PBEsol+D3 gives Cd1 Ge1 S4 Zn1 [Imma] a volume of 19.6 A^3/atom.

DFT-PBEsol gives a (0 0 1)-oriented surface of titanium(IV) oxide (TiO₂) [Pnma] (slab thickness = 9.0 Å) a conduction band minimum below the vacuum level of 4.05 eV. In the lab, TiO2 (phase not stated) shows an electron affinity of 4.2 eV (approximate, solar cell photoanode).